With PBEsol + non-self-consistent spin-orbit coupling on rescaled r²SCAN geometries, we obtain for a free-standing 1.83 nm thick (100) film of TaP in I41md (11 atomic layers) (remark: functionals differ widely on its moments) a density of states at the Fermi level of 0.297 states/(eV atom).